Calculated properties

Task: estimate the ωB97X-D3(BJ) result for the reactant complex of the gas-phase insertion ReCl5 + SiCl2 → Re(SiCl3)Cl4 (triplet).
Answer: Re-Cl distance (bond that the reaction breaks) 2.46 Å, Re-Cl Mayer bond order (bond that the reaction breaks) 0.57, Re-Si distance (bond that the reaction forms) 3.43 Å, Re-Si Mayer bond order (bond that the reaction forms) 0.02, Si-Cl distance (bond that the reaction forms) 2.34 Å and Si-Cl Mayer bond order (bond that the reaction forms) 0.66